{"formula": "O-deficient site (V_O) with added F close to the a-HfO2/a-SiO2 interface", "case": "z = 5.5 Å into amorphous SiO2, with z = 0 at interface 1", "xc": "HSE", "remark": "one site in one model; not checked against measurements", "binding energy with respect to atomic F (positive = exothermic binding), q = +1 → +1 [eV]": 6.27, "binding energy with respect to atomic F (positive = exothermic binding), q = 0 → 0 [eV]": 2.52, "E_bind of F (isolated-atom reference, positive = stable against loss of the atom), EF at the amorphous HfO2 VBM [eV]": 4.25, "energy required to remove the F atom to a free atom, with the Fermi level at midgap of amorphous HfO2 [eV]": 4.26, "F binding energy with EF at the conduction band edge of a-HfO2 (free-atom reference, positive = bound) [eV]": 4.44}
{"formula": "a Si dangling bond (backed by three O) with added F near the interface of nitrided SiO2 on Si0.75Ge0.25(110) strained to Si", "case": "6.1 Å into the amorphous SiO2 from interface 1", "xc": "r²SCAN", "remark": "one site in one model; the site was built around H, so may be tight; a lower structure may be missing; not checked against measurements", "binding energy with respect to atomic F (positive = exothermic binding), q = 0 → 0 [eV]": 7.04, "energy gain upon attaching an isolated fluorine atom with the electron chemical potential at the VBM of Si0.75Ge0.25 [eV]": 7.04, "Eb vs. free F atom (EF = Ev + Eg/2 in Si0.75Ge0.25, > 0 if bound) [eV]": 7.04, "binding energy with respect to free atomic fluorine for a Fermi level at the Si0.75Ge0.25 conduction-band edge (positive means favourable) [eV]": 7.04}
{"formula": "HfO2/SiO2 on Si(110)", "case": "Si dangling bond (backed by three Si, a centre of the Pb family) with added F near the interface, 0.6 Å into the Si from interface 4, the lower (110) face of Si against SiO2", "xc": "r²SCAN", "remark": "one site in one model; the site was built around H, so may be tight; a lower structure may be missing; not checked against measurements", "binding energy with respect to atomic F (positive = exothermic binding), q = 0 → 0 [eV]": 5.74, "binding energy Eb with respect to a free F atom (EF at the Si VBM, Eb > 0 if bound) [eV]": 5.74, "binding energy Eb with respect to a free F atom (EF at Si mid-gap, Eb > 0 if bound) [eV]": 5.74, "fluorine binding energy referenced to the free atom for a Fermi level at the silicon conduction band edge (positive when bound) [eV]": 5.62}
{"formula": "an O vacancy with added F near the interface of amorphous HfO2 on amorphous InGaZn4O7", "case": "0.2 Å into the amorphous HfO2 from interface 1", "xc": "HISS", "remark": "one site in one model; includes a wider rearrangement of the stack; the defect moves or rebonds away from this site; its depth differs with its charge; not checked against measurements", "binding energy with respect to atomic F (positive = exothermic binding), q = +1 → +1 [eV]": 7.13}